compound; symmetry; functional; E_form [eV/atom]; experimental value
orthorhombic strontium rhodium aluminum silicide SrRhAl3Si3; Pmm2; DFT-r2SCAN; -0.50; -
Sc2Mg12N3; P-3m1; DFT-PBEsol; -0.58; -
orthorhombic barium holmium platinum oxide BaHo2PtO5; Pnma; DFT-r2SCAN; -2.97; -
monoclinic hafnium zirconium oxide Hf3ZrO; Cm; DFT-r2SCAN; -1.14; -
BeCo2S4; Fd-3m; DFT-r2SCAN; -0.68; -
NiAs-type MgS; P63/mmc; r2SCAN+rVV10; -1.67; MgS (Fm-3m): formation enthalpy -346 kJ/mol, or -1.793 eV/atom (298.15 K)
orthorhombic CrPd2 intermetallic; Immm; DFT-r2SCAN; -0.16; -
Zn6Sn5Sb12; I-43m; DFT-r2SCAN; 0.01; -
La4AuIn; P4/mmm; DFT-PBEsol; -0.44; -
tetragonal CuZn2Au3Si2Te8; P-4; DFT-r2SCAN; -0.17; -
trigonal lithium aluminum nitride Li8AlN; P3m1; DFT-r2SCAN; -0.28; -
rhombohedral MgHf3C2N2; R-3m; DFT-r2SCAN; -1.34; -
MgMnTeO6; P-31c; DFT-HSE06; -1.64; -
rhombohedral CaIn2As2Se2S2; R-3m; r2SCAN+rVV10; -0.88; -
monoclinic lead vanadium oxide PbVO3; P21/m; r2SCAN+U; -2.06; -
monoclinic lithium nickel oxide LiNi4O5; C2/m; DFT-r2SCAN; -1.32; -
ScTiN2; P4/nmm; r2SCAN+rVV10; -2.12; -
HfZr2GeO8; I-42m; DFT-r2SCAN; -3.28; -
La2SiO; P4/nmm; DFT-r2SCAN; -1.90; -
HgZnSe2; Pna21; DFT-HSE06; -0.59; -
AgHg2AlSe4; I-42m; HSE06+D3; -0.49; -
Ti4ReN2; I4/mmm; DFT-r2SCAN; -1.34; -
Co7Si6O12Cl14; P3; r2SCAN+U+rVV10; -1.97; -
WMoO6; P1; r2SCAN+U; -2.04; -